First-principles data

VPd<sub>2</sub>NiGe<sub>2</sub> in P2<sub>1</sub>/m was studied in r2SCAN, where its density of states within about 0.4 eV of the Fermi energy equals 0.589 states/eV per atom.

Mg<sub>4</sub>PtSi<sub>2</sub> in R-3m was studied in PBEsol, where its density of states within about 0.4 eV of the Fermi energy equals 0.348 states/eV per atom.

Nb substituting for Ta in TaVPd6 in P4/mmm (1 in 4) was studied in PBEsol, where its density of states within about 0.4 eV of the Fermi energy equals 0.769 states/eV per atom, its total spin magnetic moment of the cell equals 8.958 μ_B and its largest single-site spin moment (m<sub>max</sub>) equals 1.978 μ_B.

Within PBEsol, the point defect Sc<sub>Ag</sub> in AgInSe<sub>2</sub> in R-3m (14.3% Sc doping) is found to have a density of states within about 0.4 eV of the Fermi energy of 0.170 states/eV per atom.

The point defect Ag<sub>Pd</sub> (13-fold site) in Pd<sub>6</sub>Sn<sub>2</sub>Te in P-62m (1 out of 18) was studied in r2SCAN, where its density of states within about 0.4 eV of the Fermi energy equals 0.367 states/eV per atom.

Within r2SCAN, Zr<sub>3</sub>GeSi in Cmmm is found to have a density of states within about 0.4 eV of the Fermi energy of 0.688 states/eV per atom.

Within r2SCAN, GaNaTe2 in C2/m, no. 12 is found to have a density of states within about 0.4 eV of the Fermi energy of 0.312 states/eV per atom.

The neutral point defect Va<sub>Co</sub> in RhCo<sub>2</sub> in Fd-3m (periodic cell with 24 atoms) was studied in r2SCAN, where its density of states within about 0.4 eV of the Fermi energy equals 0.766 states/eV per atom, its near-E<sub>F</sub> spin polarization equals -68.09 %, its total spin magnetic moment of the cell equals 36.85 μ_B and its largest single-site spin moment (m<sub>max</sub>) equals 2.128 μ_B.

AuCu<sub>6</sub>In<sub>2</sub> in C2/m was studied in PBEsol, where its density of states within about 0.4 eV of the Fermi energy equals 0.299 states/eV per atom and its Γ-point frequency of the computational cell's topmost phonon branch equals 202.0 cm^-1.

The point defect In<sub>Ga</sub> in GaAl<sub>5</sub> in P-6m2 (1 out of 4) was studied in r2SCAN+D3(BJ), where its density of states within about 0.4 eV of the Fermi energy equals 0.348 states/eV per atom.

A neutral Co interstitial in CaRuCoSi2 in I-4m2 (25-atom cell) was studied in r2SCAN-L, where its density of states within about 0.4 eV of the Fermi energy equals 0.526 states/eV per atom.

Hg2SnSiAs4 in Fmm2 was studied in PBEsol, where its density of states within about 0.4 eV of the Fermi energy equals 0.197 states/eV per atom.

Within vdW-DF, the (10-11) surface of Pt in P63/mmc (8.6 Å film) is found to have a density of states within about 0.4 eV of the Fermi energy of 1.360 states/eV per atom.

The point defect As<sub>Se</sub> (next to 2 Ta and 1 Zr) in Zr<sub>2</sub>TaSe<sub>6</sub> in P-1 (1 out of 24) was studied in r2SCAN+D3(BJ), where its density of states within about 0.4 eV of the Fermi energy equals 0.297 states/eV per atom.

The point defect Nb<sub>Hf</sub> (8-fold site) in Hf<sub>5</sub>Ge<sub>3</sub> in P6<sub>3</sub>/mcm (1 out of 20) was studied in r2SCAN, where its density of states within about 0.4 eV of the Fermi energy equals 0.462 states/eV per atom.

La<sub>4</sub>BiTe<sub>7</sub> in P-4m2 was studied in r2SCAN+SOC (remark: doubtful), where its density of states within about 0.4 eV of the Fermi energy equals 0.192 states/eV per atom.

Hf<sub>3</sub>Nb<sub>3</sub>B<sub>4</sub> in Amm2 was studied in SCAN, where its density of states within about 0.4 eV of the Fermi energy equals 0.581 states/eV per atom.

The point defect Zn<sub>Al</sub> in Sr<sub>2</sub>FeAlO<sub>6</sub> in P4/mmm (1 out of 4) was studied in HSE06 (remark: doubtful), where its density of states within about 0.4 eV of the Fermi energy equals 0.202 states/eV per atom, its near-E<sub>F</sub> spin polarization equals -61.13 % and its total spin magnetic moment of the cell equals 16.82 μ_B.

ordered Sb<sub>2</sub>Se<sub>0.5</sub>Te<sub>2.5</sub> in Imm2 was studied in TASK (remark: doubtful: the cells may differ in a second way, such as a distortion that only some of them made, so their differences needn't come from the stated change), where its density of states within about 0.4 eV of the Fermi energy equals 0.524 states/eV per atom.

Within optPBE-vdW, Ru substituting for Co in La3CoBi in R-3m (1 in 7) is found to have a density of states within about 0.4 eV of the Fermi energy of 0.934 states/eV per atom.

TaMo<sub>3</sub>S<sub>7</sub>Se in P3m1 was studied in HSE06+D3(BJ), where its density of states within about 0.4 eV of the Fermi energy equals 0.162 states/eV per atom.

A neutral In-on-Bi antisite in Au3InSnBi in R3 (24-atom cell) was studied in MS0, where its density of states within about 0.4 eV of the Fermi energy equals 0.413 states/eV per atom.

The point defect Cr<sub>Fe</sub> in hexagonal FeGe in P6/mmm (1 out of 18) was studied in PBEsol, where its density of states within about 0.4 eV of the Fermi energy equals 0.813 states/eV per atom, its near-E<sub>F</sub> spin polarization equals -49.27 % and its largest single-site spin moment (m<sub>max</sub>) equals 1.532 μ_B.

Within TM, CoN in F-43m is found to have a density of states within about 0.4 eV of the Fermi energy of 0.741 states/eV per atom.